Task: estimate the r2SCAN+rVV10 result for MgPdInSb<sub>3</sub> (Imm2, No. 44).
Answer: formation energy -0.2 eV per atom

Task: estimate the r²SCAN result for KTcO3 (Pm-3m).
Answer: formation energy -1.8 eV per atom

Q: What does r²SCAN give for SrSnC (Ama2, No. 40)?
A: The formation energy is -0.5 eV per atom.

Task: estimate the r²SCAN result for Mn<sub>5</sub>CoGe<sub>2</sub> (Amm2, No. 38).
Answer: formation energy -0.1 eV per atom

Q: What does r²SCAN give for La<sub>3</sub>AgO<sub>5</sub> (P2<sub>1</sub>/m, No. 11)?
A: The formation energy is -3.1 eV per atom.

Task: estimate the r2SCAN+rVV10 result for BiSnCl<sub>5</sub> (C2, No. 5).
Answer: formation energy -1.2 eV per atom

Q: What does r2SCAN+rVV10 give for NiSn<sub>2</sub>Te<sub>3</sub> (P6<sub>3</sub>/mmc, No. 194)?
A: The formation energy is -0.2 eV per atom.

Q: What does r2SCAN+U+rVV10 give for InCrBr<sub>7</sub> (P-1, No. 2)?
A: The formation energy is -0.8 eV per atom.

Q: What does r²SCAN give for YMnSiO5 (C2/c)?
A: The formation energy is -3.0 eV per atom.

Task: estimate the r2SCAN+U result for Sr<sub>2</sub>FeRuO<sub>6</sub> (C2/m, No. 12).
Answer: formation energy -2.3 eV per atom

Q: What does r²SCAN give for Y<sub>2</sub>TiAl (Fm-3m, No. 225)?
A: The formation energy is -0.1 eV per atom.

Task: estimate the r²SCAN result for ZrOS (P213).
Answer: formation energy -2.8 eV per atom

Task: estimate the r2SCAN+U result for MnScTiO<sub>5</sub> (Pnma, No. 62).
Answer: formation energy -3.1 eV per atom

Q: What does r2SCAN+rVV10 give for Zr3As4 (P4/nmm) (no spin)?
A: The formation energy is -1.1 eV per atom.

Task: estimate the r²SCAN result for BaCr4O6 (P4/mmm).
Answer: formation energy -2.2 eV per atom

Q: What does r2SCAN+rVV10 give for MgPdBi2 (P3m1)?
A: The formation energy is -0.3 eV per atom.

Task: estimate the r2SCAN+U result for SrMgVF6 (Cccm).
Answer: formation energy -3.7 eV per atom

Q: What does r2SCAN+rVV10 give for Ru3P4 (P-6m2)?
A: The formation energy is -0.4 eV per atom.

Q: What does r²SCAN give for W<sub>4</sub>CrFePtCu (P4/nmm, No. 129)?
A: The formation energy is 0.0 eV per atom.

Q: What does r2SCAN+U give for Fe<sub>2</sub>AlVO<sub>6</sub> (P1, No. 1)?
A: The formation energy is -2.3 eV per atom.

Task: estimate the HSE result for Ra<sub>2</sub>ThO<sub>4</sub> (Pbca, No. 61).
Answer: formation energy -3.1 eV per atom

Q: What does r2SCAN+rVV10 give for Ag<sub>2</sub>CuPO<sub>4</sub> (P4/nmm, No. 129)?
A: The formation energy is -1.2 eV per atom.

Task: estimate the r²SCAN result for LaYMgO<sub>4</sub> (P2<sub>1</sub>/c, No. 14).
Answer: formation energy -3.4 eV per atom

Task: estimate the r2SCAN+rVV10 result for RuSb (Pnma, No. 62) (nonmagnetic calculation).
Answer: formation energy -0.2 eV per atom